r2SCAN gives the (010) Cr4Ni surface in No. 69 (d_slab = 3.9 Å) a calculated band gap of 0.0 eV. HSE06@PBE predicts that the (10-11) CaZn2P2 surface in No. 164 (d_slab = 6.1 Å) has a calculated band gap of 1.8 eV. HSE06 predicts that FrVTe2 in No. 15 has a calculated band gap of 0.6 eV. HSE06 gives the (010) surface of La3Ru2Cu4 in C2/m (8.4 Å film) a calculated band gap of 0.0 eV. HSE06 gives a (110) film of ordered Cd0.5Zn0.5S (~10 Å thick ({21-30} of the parent hexagonal lattice), outermost S replaced by Se) a calculated band gap of 2.6 eV. TASK predicts that the (010) ordered In0.25Al0.75Sb surface in No. 8 (d_slab = 11.1 Å) has a calculated band gap of 1.3 eV. SOGGA predicts that the (101) Zr5Mo surface in No. 123 (d_slab = 12.7 Å) has a calculated band gap of 0.0 eV. PBEsol predicts that Fe2Si in No. 164 has a calculated band gap of 0.0 eV.